DFT results

NbV2Si [Ama2] by r2SCAN meta-GGA -> volume 14 Å³ per atom
Sc4AsTe3 [Cmmm] by r2SCAN meta-GGA -> volume 24 Å³ per atom